scandium chromium sulfide ScCrS3 [R-3], neutral Sc monovacancy, 30-atom cell; PBEsol+DMFT; largest lasting magnetic moment of any d shell in the paramagnetic regime 3.095 μ_B; largest equal-time local magnetic moment of any d shell 3.312 μ_B